1. Cu2Al2TeS3 (C2): HSE06 calculated band gap 2.44 eV
2. NbBa3As3O (Pnma): r2SCAN calculated band gap 1.33 eV
3. InAgSiS4 (I-4): HSE06 calculated band gap 2.99 eV
4. pyrochlore yttrium pyrogermanate: HSE06 calculated band gap 5.19 eV